Calculations on Ag3Zn7Al2 (space group No. 10) with r2SCAN meta-GGA yield an average volume per atom of 16.0 Å³/atom.

Calculations on WMn2B4 (space group No. 71) with r2SCAN meta-GGA yield an average volume per atom of 8.5 Å³/atom.

With r2SCAN+rVV10, we obtain for Cs3K2AuSb2 (space group No. 166) an antimony 5s occupation number per atom of 1.8, an occupied Sb 5s band center relative to the valence band maximum of -7.98 eV, an antimony 5p occupation number per atom of 4.6 and an occupied Sb 5p band center relative to the valence band maximum of -0.81 eV.

With r2SCAN meta-GGA, we obtain for NbPd12In3 (space group No. 123) an indium 5p occupation number per atom of 1.9 and a band center ε_5p − E_F of occupied In states of -3.64 eV.

With r2SCAN meta-GGA, we obtain for Pd12PtAu3 (space group No. 123) a magnitude of m_s(Pt) with SOC of 0.39 Bohr magnetons and a net spin moment μ_S from a spin-orbit calculation of 3.05 μB per formula unit.

With r2SCAN meta-GGA, we obtain for fluorite-type BaF2 a convex hull distance ΔE_hull of 0.0 meV per atom, a cohesive energy of 5.45 eV atom⁻¹ and a crystallographic density D_x of 4.90 g/cm3. Measurements on it find a cohesive energy of 366.7 kcal/mol and a density of 4.9 g/cm³ (single crystal, Ce-activated).

Calculations on WAl5 (space group No. 167) with r2SCAN meta-GGA yield an electric field gradient (EFG) V_zz at tungsten nuclei of 12.0 ×10²¹ V/m² and a (V_xx − V_yy)/V_zz at the W site of 0.00.

With r2SCAN meta-GGA, we obtain for Sr2Pd4Ga3Al (space group No. 115) a C11 of 120 GPa, a C12 of 58.6 GPa, a C13 of 80.6 GPa, a C33 of 104 GPa, a C44 of 32.5 GPa and a C66 of 10.4 GPa.

With r2SCAN meta-GGA, we obtain for Cu2CdGeSeS3 (space group No. 8) a d_NN(Ge–S) of 2.26 Å, a d_NN(Cu–S) of 2.28 Å, a d_NN(Ge–Se) of 2.37 Å and a d_NN(Cd–S) of 2.55 Å.

With r2SCAN meta-GGA, we obtain for the 197Au Mössbauer spectrum of DyAu2In (space group Fm-3m) a nuclear quadrupole splitting of Au of 0.00 mm/s.

Calculations on SrLa2O4 (space group No. 227) with r2SCAN meta-GGA yield a compression modulus of 94 GPa.

Calculations on TaCoAl (space group No. 189) with r2SCAN meta-GGA yield an average Ta Bader charge of 0.85 e, an average Co Bader charge of -2.31 e and an average Al Bader charge of 1.46 e.

With r2SCAN meta-GGA, we obtain for YRhAs (space group No. 189) an absorptive part ε_2 of the interband dielectric function averaged from 800 to 2500 nm of 16.

Calculations on RbRhF4 (space group C2/c) with r2SCAN shifted to the HSE06 gap yield an E_onset (direct absorption, α = 1/μm) of 3.11 eV, a calculated absorption edge offset above E_g of 0.11 eV, an E_onset (direct absorption, α = 10/μm) of 3.71 eV, an absorption coefficient at 589 nm from direct transitions of 0.00 per μm and a photovoltaic efficiency limit of a 0.5 μm film from direct optical transitions of 3.3 %.

Calculations on YHf2Pd9 (space group No. 123) with r2SCAN meta-GGA yield a calculated E_g of 0.00 eV.

Calculations on TiNi (space group P-3) with r2SCAN meta-GGA yield an imaginary dielectric function ε_2 (interband only) at 0.5 eV of 106, an imaginary dielectric function ε_2 (interband only) at 0.75 eV of 71, an imaginary dielectric function ε_2 (interband only) at 1 eV of 46, an imaginary dielectric function ε_2 (interband only) at 1.25 eV of 30, an imaginary dielectric function ε_2 (interband only) at 1.5 eV of 19 and an imaginary dielectric function ε_2 (interband only) at 2 eV of 15.